{"compound": "Co11Pd3Ni2", "space_group": "Pm", "system": "neutral Ni vacancy (next to 10 Co, 1 Ni and 1 Pd), 32-atom cell, from the pure elements", "method": "BEEF-vdW", "remark": "doubtful: it includes the strain energy of another functional's geometry", "E_f [eV]": 1.62}